Q: What does r²SCAN give for the Sc$_2$FeIr$_5$B$_2$ (110) surface (No. 127) (remark: on (110), O nearest to Sc, H to Ir)?
A: The barrier to splitting adsorbed H2O in r2SCAN is 0.00 eV and the transition-state energy for splitting H2O in r2SCAN is -1.166 eV.